* RuIr3Co3 (P6_3/m), neutral iridium vacancy defect, 28-atom simulation cell: PBEsol (remark: doubtful) net spin moment of the cell 13.5 μB
* Ga3P2As (P3m1), Sn substituting for Ga (site 2 of 6), 1 in 24: r2SCAN+D3(BJ) (remark: doubtful: the moment doesn't fit the electron count, so bands are partly filled on this k-mesh) net spin moment of the cell 0.555 μB, largest spin moment on one atom 0.050 μB